Computed values

Ti3Ta3C2N4 in P3m1 was studied in MACE-MPA-0 (machine-learned potential), where its E_f equals -1.20 eV per atom. Within HSE12, Ti2AlAg in P4/mmm is found to have a second-order elastic constant C11 of 154.0 GPa, a second-order elastic constant C12 of 114.2 GPa, a second-order elastic constant C13 of 92.39 GPa, a second-order elastic constant C33 of 206.6 GPa and a second-order elastic constant C44 of 84.21 GPa.